Simulation summary

Crystal, Symmetry, Theory, Result, experiment
fluorite-type MgF₂, -, r²SCAN, shear modulus μ 40 GPa; modulus of elasticity 108 GPa, "MgF2 (P42/mnm): Young's modulus 138 GPa (298 K); MgF2 (rutile, P42/mnm): shear modulus 54.31 GPa (single crystal, 298 K, Hill average from single-crystal constants, ultrasonic pulse)"
HfNa₂S₃, "C2/m, No. 12", r2SCANh, calculated energy band gap 3.06 eV, -
Al₈Sr₃, "I4/mmm, No. 139", r²SCAN, calculated density 2.96 g/cm³; cohesive energy per atom 3.37 eV per atom; total DOS at the Fermi energy 0.244 per eV per atom, -
ScGeNbO₆, "P1̄, No. 2", r²SCAN, average volume per atom 10.7 Å3/atom, -
Ga₂BeSiN₄, "C222₁, No. 20", r²SCAN, net magnetization 0.00 μB per atom, -
WSc₂Te₅, "P312, No. 149", r2SCAN+rVV10, net magnetization 0.00 μB per atom, -
(011̄3) Al₄Cr₄V₃Nb surface, "P3̄m1, No. 164", r²SCAN, surface formation energy 2.16 J/m², -
Ba2NiTaO6, Fm-3m, r²SCAN, calculated density 7.82 g/cm³; cohesive energy per atom 6.09 eV per atom, -
Co₂B, "P6₂22, No. 180", r²SCAN, net magnetization 0.90 μB per atom, "Co2B (Al2Cu type, I4/mcm): saturation moment per atom 0.507 μB (bulk magnetic measurements)"
wurtzite AlN, P63mc, an optimally tuned hybrid, calculated energy band gap 6.48 eV, "band gap 6.2 eV (adamantine, 300 K)"
SrO₂, "P6₃/mmc, No. 194", r²SCAN, calculated density 3.99 g/cm³; energy relative to competing phases 204 meV per atom; cohesive energy per atom 4.39 eV per atom, SrO2 (I4/mmm): density 4.78 g/cm³
Ti₄Y₂Ba₄O₁₅, "R3, No. 146", r²SCAN, heat of formation -3.46 eV per atom, -